{"compound": "CoCuO3", "space_group": "R-3", "system": "(11-20) surface, 9.7 Å film", "method": "PBEsol", "remark": "doubtful", "density of states within about 0.2 eV of the Fermi level [states/eV per atom]": 0.755, "spin polarisation near the Fermi level [%]": -15.62, "largest spin moment on one atom [μB]": 0.795}
{"compound": "CsCaSbCl6", "space_group": "P312", "method": "MACE-MPA-0 (machine-learned potential)", "energy of formation [eV/atom]": -1.8}
{"compound": "tetragonal Ru-Rh-Pt compound RuRh2Pt", "space_group": "P4mm", "system": "(110) slab, 5.7-Å-thick slab", "method": "LDA", "computed band gap [eV]": 0.0}
{"compound": "monoclinic Sc3BiYLaO9", "space_group": "Cm", "method": "LDA", "remark": "doubtful: it includes the strain energy of another functional's geometry", "energy of formation [eV/atom]": -3.3}
{"compound": "cubic magnesium fluorozirconate", "system": "Lu replacing Zr, substituted fraction x = 1/4", "method": "r2SCAN+rVV10", "net spin moment of the cell [μB]": 1, "largest spin moment on one atom [μB]": 0.216}
{"compound": "tetragonal Zr2N2O", "space_group": "I4/mmm", "system": "(100) slab, 10.0-Å-thick slab", "method": "r2SCAN", "ionization energy [eV]": 4.8}
{"compound": "monoclinic Nb-W-Mo compound NbWMo", "space_group": "C2/m", "method": "r2SCAN", "shortest distance between two atoms [Å]": 2.743}
{"compound": "rhombohedral magnesium yttrium cobalt oxide (MgY2CoO6)", "space_group": "R-3", "system": "(11-20) slab, 10.8-Å-thick slab", "method": "HSE06", "electron affinity [eV]": 4.7}
{"compound": "YAl6", "space_group": "P4/nbm", "system": "La substituting for Y, 1 in 4", "method": "r2SCAN", "substitution energy [eV]": -0.1}
{"compound": "cubic Nb-Rh-Cu-In compound NbRhCuIn", "space_group": "F-43m", "system": "vanadium replacing Nb, substituted fraction x = 1/8", "method": "TM", "computed gap between filled and empty levels [eV]": 0.066}
{"compound": "orthorhombic Ti-Nb-Pd compound TiNbPd14", "space_group": "Cmmm", "method": "MACE-MPA-0 (machine-learned potential)", "energy of formation [eV/atom]": -0.3}
{"compound": "tetragonal Sc-Rh-Au compound ScRhAu2", "space_group": "I4/mmm", "system": "(100) slab, 9.7-Å-thick slab", "method": "PBEsol", "surface energy [J/m2]": 1.9}
{"compound": "cubic barium iridium phosphide (BaIrP)", "space_group": "P2_13", "system": "neutral vacant Ba site, periodic cell with 48 atoms", "method": "r2SCAN", "mean outward shift of the defect site's first shell of neighbours [Å]": -0.037, "largest shift of a host atom [Å]": 0.136}
{"compound": "Hf3TiS4Se4", "system": "Te substituting for S (site 4 of 4) in a sheet, 1 in 12", "method": "sX-LDA", "remark": "doubtful", "ionization energy [eV]": 6.3}
{"compound": "tetragonal Au-Ga compound AuGa2", "space_group": "I4/mmm", "system": "Sn replacing Ga, (001)-oriented, in-plane biaxial strain of -1%, 1 of 16 sites doped", "method": "PBEsol", "lattice constant a [Å]": 4.258, "lattice constant c [Å]": 6.302, "mean distance from the doped site to its 4 nearest neighbours [Å]": 2.715, "change in volume per atom [%]": 1.074}
{"compound": "K2CuO2", "system": "(110) film, about 11 Å thick (on the ordered crystal's own axes), with Hg for the outermost Cu", "method": "SCAN+rVV10", "ionization energy [eV]": 3.9}
{"compound": "rhombohedral lanthanum palladium boride (La2Pd6B)", "space_group": "R-3m", "system": "(0001) slab, 5.1-Å-thick slab", "method": "HSE06", "remark": "doubtful: it includes the strain energy of another functional's geometry", "surface energy [J/m2]": 0.9}
{"compound": "monoclinic barium calcium silver sulfide (Ba2CaAg2S4)", "space_group": "C2/m", "method": "SOGGA", "mean electron mass [m_e]": 0.28}
{"compound": "tetragonal silicon(IV) oxide", "space_group": "I-42d", "system": "Cd replacing Si, substituted fraction x = 1/16", "method": "HSE06", "remark": "doubtful: it includes the strain energy of another functional's geometry", "substitution energy [eV]": 12.1}
{"compound": "hcp elemental ruthenium", "system": "substitutional Li atom, substituted fraction x = 1/36", "method": "r2SCAN", "lattice constant a [Å]": 2.699, "lattice constant c [Å]": 4.268, "mean distance from the doped site to its 12 nearest neighbours [Å]": 2.690, "change in volume per atom [%]": -0.219}
{"compound": "rhombohedral yttrium zirconium nitride (Y5Zr3N8)", "space_group": "R-3m", "system": "neutral vacant Y site (site 2 of 3), periodic cell with 32 atoms", "method": "r2SCAN+D3(BJ)-ATM", "density of states within about 0.4 eV of the Fermi level [states/eV per atom]": 0.131}
{"compound": "rhombohedral Pt-Cu-Al compound Pt4CuAl7", "space_group": "R3m", "system": "neutral vacant Pt site (site 3 of 4), periodic cell with 48 atoms", "method": "AM05", "density of states within about 0.4 eV of the Fermi level [states/eV per atom]": 0.382}
{"compound": "La-Zn-Ga-Al compound LaZn2GaAl", "system": "slab model of the (100) surface, thickness ≈ 10 Å, indexed as {100} in the underlying tetragonal cell, In substituted for the outermost Al", "method": "HSE06", "computed band gap [eV]": 0.0}
{"compound": "orthorhombic Zr-Nb-Ta-Au compound ZrNbTaAu2", "space_group": "Cmcm", "method": "vdW-DF3-opt1", "density of states within about 0.4 eV of the Fermi level [states/eV per atom]": 0.737}
{"compound": "hafnium zirconium copper silicide (HfZrCuSi4)", "system": "slab model of the (001) surface, thickness: approx. 7 Å, indexing: ordered cell, substitution: Zn for outermost Cu", "method": "HISS", "computed band gap [eV]": 0.0}
{"compound": "hexagonal titanium gallium phosphide (Ti6Ga2P)", "space_group": "P-62m", "system": "Mn replacing Ti (12-fold site), substituted fraction x = 1/18", "method": "HSE06", "substitution energy [eV]": 2.3}
{"compound": "tetragonal Ca-Mg-Ag compound Ca3Mg2Ag", "space_group": "P4/mmm", "method": "PET-OMat-S (machine-learned potential)", "volume [Å³/atom]": 29}
{"compound": "trigonal PbMnTeO6", "space_group": "P312", "system": "(11-20) slab, 10.2-Å-thick slab", "method": "HSE06", "remark": "not the ground state", "largest spin moment on one atom [μB]": 2.720}
{"compound": "BaEu2NiO5", "space_group": "Immm", "method": "HSE06", "largest spin moment on one atom [μB]": 5.975}
{"compound": "KLaTa2O6", "space_group": "Fm-3m", "method": "r2SCAN", "lattice constant a [Å]": 8.050}
{"compound": "hexagonal InTi4SiC2", "space_group": "P-6m2", "system": "Ge replacing C, substituted fraction x = 1/8", "method": "r2SCAN", "density of states within about 0.4 eV of the Fermi level [states/eV per atom]": 0.412}
{"compound": "orthorhombic ordered Hf0.25Ti0.75O2", "space_group": "Immm", "system": "neutral vacant O site (site 2 of 3), periodic cell with 36 atoms", "method": "PBEsol", "remark": "doubtful: the moment doesn't fit the electron count, so bands are partly filled on this k-mesh", "net spin moment of the cell [μB]": 1.334, "largest spin moment on one atom [μB]": 0.164}